Simulation summary

[LDA] Sb2SSe2 [C2/m, #12]: electron effective mass m* = 0.14 m₀